Calculations on Ta5VPt2 (space group P-4m2) with DFT-r2SCAN yield a net magnetic moment of 0.12 μB per atom.

With HSE12, we obtain for Rb substituting for K in CsKZnSn (space group Amm2) (1 in 8) a calculated widest gap near the Fermi level of 0.954 eV and a calculated gap between filled and empty levels of 0.954 eV.

Calculations on a neutral Ir vacancy in IrCuIn4 (space group Fmmm) (24-atom cell, from the pure elements) with MACE-MPA-0 (machine-learned potential) yield a formation energy of 1.00 eV.

Calculations on a (111)-oriented surface of Mg$_6$Si$_2$N (space group Fm$\bar{3}$m, No. 225) (film 14.6 angstroms in thickness) with r2SCAN+rVV10 yield a work function of 4.00 eV.

Calculations on a (311)-oriented surface of Cu$_3$Si (tricopper silicide) (space group Pm$\bar{3}$m, No. 221) (film 9.7 angstroms in thickness) with BEEF-vdW yield a work function of 4.77 eV.

With DFT-PBEsol, we obtain for $\mathrm{Sb_{Ti}}$[0] in Nb$_2$TiSb (space group P4$_2$/mmc, No. 131) (relative to the pure elements, supercell of 32 atoms) a formation energy of 0.90 eV.

With HSE12s, we obtain for a (11$\bar{2}$0)-oriented surface of AuCaAs (space group P$\bar{6}$m2, No. 187) (film 6.5 angstroms in thickness) (remark: doubtful: the k-mesh, or the interpolation on it, may be too coarse) a density of states within about 0.2 eV of the Fermi level of 0.164 states/eV per atom.

Calculations on ordered PbS$_{0.25}$Se$_{0.25}$Te$_{0.5}$ (space group Pmmm, No. 47) with DFT-PBEsol yield a volume of 30.5 Å³ per atom.

With DFT-r2SCAN, we obtain for a (100)-oriented surface of AlZn$_2$CaSi (space group I$\bar{4}$m2, No. 119) (film 8.0 angstroms in thickness) a mean distance to the nearest neighbour of 2.636 Å, a distance between the film's outermost nuclei of 6.544 Å and a shortest distance between two atoms of 2.469 Å.

With AM05, we obtain for Sb substituting for Hg in HgRhF6 (space group R-3) (1 in 4) a net spin moment of the cell of 3 μB and a largest spin moment on one atom of 0.598 μB.

Calculations on $\mathrm{Cd_{Ca}}$ in SnAl$_5$Ca$_2$Sr$_3$ (space group P$\bar{6}$m2, No. 187) (dopant: Cd, 25%) with DFT-PBEsol yield a density of states within about 0.4 eV of the Fermi level of 0.462 states/eV per atom.

With DFT (LDA), we obtain for Sn$_2$HfS$_3$Se$_3$ (space group R3, No. 146) a hole mass (harmonic mean over directions) of 0.331 m_e.

With DFT-r2SCAN, we obtain for Ta3NbB4 (space group Pm-3m) a density of states within about 0.4 eV of the Fermi level of 0.193 states/eV per atom and an energy of mixing from TaB and NbB in the Fm-3m structure of -0.579 meV/atom.

Calculations on a two-dimensional (2D) nanosheet of Mo$_3$Ta$_3$S$_5$NSe$_6$ (two dopants in close proximity) with DFT-r2SCAN (remark: doubtful: the reference from which the result counts may be unsound) yield an interaction energy of the pair (negative for attraction) of -0.768 eV.

Calculations on a (100)-oriented surface of Hg$_2$CdS$_3$ (space group Cmc2$_1$, No. 36) (film 6.2 angstroms in thickness) with MS1 yield an electron affinity of 3.88 eV.

Calculations on Cu$_4$Ge (space group P4/nbm, No. 125) with DFT-r2SCAN yield a volume of 13.4 Å³ per atom.